Simulation summary

HSE06 ΔSCF predicts that an O atom (bonded to 2 Si at 1.63 Å with an angle of 128°; 3.4 Å from the defect's centre; 4.7 Å into the amorphous SiO2 from the interface) at a Si dangling bond (backed by three O) (charge 0; spin moment 1 μB; 3.1 Å into the amorphous SiO2 from the interface) in a stack of SiO2 film on the Si(001) substrate (remark: atoms' shifts narrowly missed their lab check; one small model of the interface; the mean of any spin-split line) has a ΔBE (O 1s, same atom, with defect minus without) of 0.00 eV. scalar-relativistic PBE0 predicts that a neutral Sr atom interacting with a neutral Hg atom in vacuum (zero of energy at infinitely separated atoms, lowest electronic state obtained) (remark: not checked against measurements) has an interaction energy at a separation of 1.4 Å of 51.32 eV, an interaction energy at a separation of 1.5 Å of 35.64 eV, an interaction energy at a separation of 1.6 Å of 25.19 eV, an interaction energy at a separation of 1.8 Å of 13.18 eV, an interaction energy at a separation of 2 Å of 7.121 eV and an interaction energy at a separation of 2.2 Å of 3.992 eV. HSE06 ΔSCF on r2SCAN+rVV10 geometries predicts that a surface O atom (bonded to Si, and to Si of the adsorbate; 0.1 Å above the adsorbate-free surface's top heavy atom) beside the adsorbed product of the step O-Si(SiCl3)Cl2* + H2O → O-Si(SiCl3)Cl(OH)* + HCl (earlier: Si2Cl6 binds at O-H and loses Cl as HCl; SiCl3 = trichlorosilyl) on (101)-oriented α-cristobalite SiO2 with a single-silanol surface concentration of 4.9 × 10¹⁴ cm⁻² (areal coverage of 0.61 per square nanometer) (remark: its lab check passed, but had no case like this; the product may have lower forms) has an O 1s binding energy (referenced to the vacuum level of the adsorbate-free surface, calibrated to one measured line) of 538.06 eV and a XPS chemical shift of O 1s from the substrate component of 0.11 eV. PBEsol + defect scattering theory gives off-center Cl on the Al site in CuAl [C2/m, #12] (Al site, Wyckoff position 4i, nearest neighbor Cu at 2.43 Å, β = 125°) (remark: not checked against measurements) a direction-averaged residual resistivity per atomic percent in the dilute limit of 23.0 μΩ cm per at.%. r2SCAN with semicore states gives an In atom (bonded to 6 O at 2.06 to 2.60 Å) in amorphous In-Ga-Zn-O (In:Ga:Zn = 2:2:1) (quenched structure 7, no defects) (remark: such values missed their lab check, which had only other elements; a learned potential made the glass) a ¹¹⁵In nuclear quadrupole coupling constant (C_Q) of 258 MHz. harmonic transition-state theory on r2SCAN+rVV10//rev-vdW-DF2 gives cyclo[CCH2CH2CH(O)CHCH2CH2CH]* + O* → cyclo[CCH(O)CH2CH2CCHCH2CH2]* + OH* on Rh(211) (remark: the same calculation in rev-vdW-DF2 missed its lab check on barriers; the slab's lower magnetic state isn't used) a log10(kf/s⁻¹) at 200 °C, per site at unit coverages of -0.8, a log10(kf/s⁻¹) at 300 °C, per site at unit coverages of 1.7, a log10(kf/s⁻¹) at 400 °C, per site at unit coverages of 3.4 and a log10(k_rev/s⁻¹) at 300 °C, per site at unit coverages of -4.4. r2SCAN-D4//PBE0-D3(BJ) gives the gas-phase reaction AsMeCl2 → AsCl2 + Me a bond dissociation enthalpy at 298 K of 241.9 kJ/mol. transition-state theory on r2SCAN+rVV10 predicts that the reaction Ru(EtCp)(dmpd) → Ru(EtCp)* + dmpd* (Ru(EtCp)(dmpd) = (2,4-dimethylpentadienyl)(ethylcyclopentadienyl)ruthenium) at a full inhibitor layer of 3-hexyne (bound by hexyne → C6H9* + ½ H2; 2.8 per nm²) on clean (100)-oriented TiN surface (10 Pa gas pressure, 1.78 nm² cell) (remark: not checked against measurements; from a constrained structure, not a true saddle; the final products' energy is unknown; with estimated vibrations) has a log10(net TOF / s⁻¹) at 150 °C, without competing reactions of -54.4, a log10(net TOF / s⁻¹) at 250 °C, without competing reactions of -44.3 and a log10(net TOF / s⁻¹) at 350 °C, without competing reactions of -37.4. transition-state theory on rev-vdW-DF2//r2SCAN+rVV10 gives bis(ethylcyclopentadienyl)ruthenium adsorbed on a full inhibitor layer of CF3COOH (bound by CF3COOH → C2O2F3* + ½ H2; 6.1 per nm²), less one molecule per cell, on bare Cu(111) slab (1.48 nm² of surface per supercell) (remark: not checked against measurements; the adsorbed precursor is ionized, so this holds only at about one per cell; with estimated vibrations) an Arrhenius activation energy of molecular desorption at 250 °C of 0.82 eV, a log10 k_des (k_des in s⁻¹) for desorption of the intact molecule at 150 °C of 8.4, a log10 k_des (k_des in s⁻¹) for desorption of the intact molecule at 250 °C of 10.3 and a log10 k_des (k_des in s⁻¹) for desorption of the intact molecule at 350 °C of 11.6. GGA-PBEsol predicts that manganese diffusing interstitially in diamond cubic Si (path: the lowest for long-range travel, charge +1) (remark: the same calculation in r2SCAN missed its lab check) has an activation volume for migration (positive when the barrier increases with pressure) of 7.5 Å³, a minimum ∂Em/∂ε_biax over orientations, (001) plane, tensile strain positive of -78 meV/%, a biaxial strain sensitivity of the activation energy for migration, (001) plane, tension positive, signed maximum over orientations of -40 meV/%, a minimum strain derivative of the migration barrier over orientations, uniaxial stress along [110] (tensile strain positive) of -47 meV/% and a (∂Em/∂ε)_max over orientations, uniaxial stress along [110], tension positive of -16 meV/%. ωB97M-V//ωB97X-D3(BJ) gives the gas-phase dissociative electron attachment e⁻ + nacnac → CH3NCCHC(CH3)NCH3 + CH3⁻ (parent molecule: the neutral radical of the N,N'-dimethyl-2,4-pentanediiminato ligand) (remark: not checked against measurements) a 0 K thermochemical threshold energy of 1.66 eV. HSE gives Si on Mg's site in rutile MgF2 [P42/mnm] (with the pure elements as reservoirs) (remark: not checked against measurements) a formation energy with the Fermi level at midgap of 2.83 eV, a ground-state defect charge for EF − EV = Eg/2 of 2 e, a defect formation energy ΔHD,q (q = +2, EF = EV) of -6.64 eV and a defect formation energy ΔHD,q (q = 0, EF = EV) of 6.74 eV.